Calculated properties

gallium(III) nitride (GaN), Mn substitutional on Ga complexed with Be at an interstitial site, charge +2, spin 2, about Cs symmetry, nucleus: Ga with 4 N at 1.94 to 1.95 Å, 3.18 Å from the atom with the most spin, mean of 2 alike by HSE06 -> ⁶⁹Ga nuclear quadrupole coupling eQV_zz/h 3.55 MHz, η 0.70, net spin within the atom's Voronoi cell 0.010 electrons, integrated s spin density inside the atomic PAW sphere 0.003 electrons, Np↑ − Np↓ in the atom's PAW sphere 0.005 electrons, integrated d spin density inside the atomic PAW sphere 0.002 electrons
Pt adatom on θ-TaN(0001) with 1 ML NH at the next N sites by transition-state theory on r2SCAN+rVV10 (remark: this method missed its lab check on barriers; the program warned about an electronic state; the slab's magnetism may be an artefact; an idealized termination; the prefactor is assumed, and may be tenfold off) -> adatom hop rate per path along the easy diffusion direction at 25 °C 6.6e+08 s⁻¹, adatom hop rate per path along the easy diffusion direction at 100 °C 5.2e+09 s⁻¹, adatom hop rate per path along the easy diffusion direction at 250 °C 5.9e+10 s⁻¹, adatom hop rate per path along the easy diffusion direction at 400 °C 2.4e+11 s⁻¹
hafnium orthosilicate (HfSiO4) (I41/amd), Y substitutional on Hf, charge 0, spin 1/2, about C1 symmetry, nucleus: Si with 4 O at 1.60 to 1.66 Å, 1.66 Å from the atom with the most spin by DD-PBE0 on HSE06 geometries (remark: the defect's images may have set the spin's place) -> net spin within the atom's Voronoi cell -0.008 electrons
added Ru atom in a-SnO2, charge 0, mean over cells' lowest sites by PBEsol on r2SCAN geometries (remark: not checked against measurements; a learned potential made the glass; charge or spin leaves the guest in some cells) -> formation energy in the Ru-rich limit (bulk Ru reference) -0.26 eV, formation energy with μ_Ru set to the energy of an isolated Ru atom -8.03 eV
gas-phase ligand exchange Ti(CH3)2Cp2 + Si2H6 → TiH(CH3)Cp2 + CH3SiH2SiH3 by r2SCAN-D4//ωB97X-D3(BJ) (remark: not checked against measurements) -> enthalpic barrier at 298 K from infinitely separated reactants along the singlet reaction path 110.9 kJ mol⁻¹
cadmium telluride (CdTe), Cl substitutional on Te complexed with a Cd vacancy, charge -1, C3v symmetry by HSE06 at r2SCAN's lattice -> average Cl–Cd bond length (3 bonds of the defect Cl, 64-site supercell, single k-point) 2.761 Å
amorphous oxide of In and Ga in the atomic ratio 3:1, O atom (bonded to 3 In and 1 Ga; 3.71 Å from the defect) at interstitial H (charge -1; as a hydroxyl; nearest metals In at 2.6 Å, In at 2.6 Å, In at 3.0 Å, In at 3.0 Å and Ga at 3.2 Å) by r2SCAN (remark: not checked against measurements; a learned potential made the glass; it may ionize in a larger cell; metals trap two of the electrons, and in HSE06 such forms are almost never as stable as charge +1; includes a lasting rearrangement of the glass; without the cell's charged background, about 0.2 eV higher per unit of positive charge; with the core hole its sign may differ) -> ΔEB(O 1s, initial state) with respect to the pristine-film O average 0.43 eV, initial-state contribution to the O 1s binding energy shift, referenced to the same atom with no defect present 0.06 eV
amorphous In-Ga-Zn oxide (In:Ga:Zn = 2:1:3), O atom (neighbours Zn at 2.03 Å (which has 4 O), In at 2.10 Å (5 O), Zn at 2.17 Å (5 O), In at 2.17 Å (6 O); 3.36 Å from the defect) at an O vacancy (charge 0; the missing O was bonded to 2 In and 2 Zn; nearest metals Zn at 1.4 Å, In at 1.8 Å, Zn at 1.9 Å, In at 2.5 Å and In at 3.5 Å) by r2SCAN with half a core hole (remark: such values missed their lab check; a learned potential made the glass) -> shift in the O K-edge absorption threshold with respect to the same atom without the defect -0.47 eV, defect-induced shift of the same atom's O K-edge absorption centroid 0.07 eV
cubic Y2O3 (Ia-3), Ni on Y's site, on the Y site with 6 O neighbours at a mean 2.28 Å, net spin 1 μB at charge +2 and 0 μB at charge +1, in a metastable form at charge +2 by HISS (remark: the same atoms are lower as another defect; such values missed their lab check) -> classical (Franck-Condon) emission energy for radiative electron capture at charge +2 4.45 eV
Ge(100)-(2×1), with one H on each dimer atom, after adsorbing 6.3 O per nm², reaction H2O(g) → O(surface) + H2(g), 1.28 nm² cell by HSE06//r2SCAN+rVV10 (remark: r2SCAN+rVV10 missed its lab check on metals; a rebuilt layer, which a real surface needn't reach) -> avg. reaction energy, zero to current coverage 0.04 eV
amorphous Si30B8O72 (borosilicate glass, 4 B : 15 Si), one HF molecule, at one cell's bottleneck, in a ring of 8 Si, 2 B and 10 O atoms, centred 2.1 Å from the nearest atom of the undisturbed glass, closest contact H to O 1.46 Å by PBE0-D3(BJ) on r2SCAN+rVV10 geometries (remark: not checked against measurements; the glass is a bond-switching model) -> activation energy of permeability (peak of the lowest-barrier path across the glass, gas-phase reference) 0.25 eV, migration energy Em (deepest site to the peak of the lowest-barrier path across the glass) 0.67 eV
alpha-Al2O3 (R-3c), Cl on O's site next to F on O's site, charge -1, spin 1/2, about C1 symmetry, nucleus: F with 3 Al at 1.80 to 2.03 Å and 1 O at 2.06 Å, part of the defect, 1.8 Å from the atom with the most spin by PBEsol on HSE06 geometries (remark: this charge is never the stable one; in a test radical the isotropic part was over 25% off the all-electron value) -> isotropic part of the fluorine-19 hyperfine coupling -5.49 MHz, anisotropic ¹⁹F hyperfine constant b (A∥ = a + 2b) 55.6 MHz
zinc(II) selenide (ZnSe), Se vacancy complexed with a Se vacancy, charge +2, atom: Zn with 3 Se at 2.36 to 2.38 Å, 3.1 Å from the defect by PBEsol ΔSCF on r2SCAN geometries (remark: such values missed their lab check, which had only other elements) -> ΔEB(Zn 2p) relative to the perfect crystal 1.12 eV
bare monoclinic ZrO2(-111), surface O atom (bonded to 2 Zr, and to Si of the adsorbate; level with the adsorbate-free surface's top heavy atom) beside intact adsorbed SiCl4, coverage 0.75 per nm² by r2SCAN+rVV10 (remark: at best metastable, as a reacted form is lower) -> O-Zr bond length (min) 2.14 Å, longest O–Zr bond length 2.19 Å, O–Si bond length to the adsorbate 1.68 Å
Ca at the bcc Mo Σ5 (210)[001] symmetric tilt GB, one solute atom per 0.89 nm² by PBEsol (remark: only its sign in r2SCAN was checked against measurements) -> change in ideal work of separation per segregant atom, Rice-Wang thermodynamic model, segregant at its most favourable site on either fracture surface (negative if embrittling) -3.31 eV
amorphous oxide of In and Ga in the atomic ratio 2:1, O atom (neighbours Ga at 1.91 Å (which has 6 O), In at 2.06 Å (5 O), In at 2.12 Å (6 O)), defect-free, quenched sample 5, 1 eV broadening, energy scale calibrated to ZnO's measured peak by r2SCAN with a full core hole (remark: not checked against measurements; a learned potential made the glass) -> absolute height of the 1st of 4 peaks in the oxygen K-edge absorption spectrum 0.82 Mb, O K-edge absorption cross section at the 2nd of 4 peaks 0.72 Mb, O K-edge absorption cross section at the 3rd of 4 peaks 0.79 Mb, photoabsorption cross-section σ at O K-edge peak 4 of 4 0.36 Mb